Computed values

When DyNi(SO4)(OH)3 in Pnma is calculated with r²SCAN+U, the elastic constant (C11) is 158 GPa, the elastic constant (C12) is 58.0 GPa, the elastic constant (C13) is 59.6 GPa, the elastic constant (C22) is 123 GPa, the elastic constant (C23) is 49.0 GPa and the elastic constant (C33) is 140 GPa.